Calculated properties

Q: What does LAK give for PbSnSSe in P4/mmm (ε_[110] = -1%, uniaxial)?
A: The energy relative to the unstrained cell is 1.026 meV/atom and the uniaxial stress, positive in tension is -1.159 GPa.

Task: estimate the SevenNet-0 (machine-learned potential) result for fluorite-type CoSi2 in Fm-3m (+3% biaxial strain in the (001) plane, other dimensions held).
Answer: energy relative to the unstrained cell 20.89 meV/atom and mean in-plane stress, positive in tension 8.418 GPa